{"compound": "MgGa2N2", "space_group": "R-3m", "system": "anion: N", "method": "r2SCAN meta-GGA", "energy of hydrolysis to NH3 [eV per H₂O]": -2.74}
{"compound": "ZrHfSc₃CN₄", "space_group": "R3m", "system": "anion: N", "method": "r2SCAN meta-GGA", "energy of hydrolysis to NH3 [eV per H₂O]": -1.90}
{"compound": "Hf₃Lu₆N₁₀", "space_group": "C2/m", "system": "anion: N", "method": "r2SCAN meta-GGA", "energy of hydrolysis to NH3 [eV per H₂O]": -1.66}
{"compound": "ScHf2Ti6N11", "space_group": "Cm", "system": "anion: N", "method": "r2SCAN meta-GGA", "energy of hydrolysis to NH3 [eV per H₂O]": -1.60}
{"compound": "Ti₂ZrN₃", "space_group": "Fddd", "system": "anion: N", "method": "r2SCAN meta-GGA", "energy of hydrolysis to NH3 [eV per H₂O]": -1.50}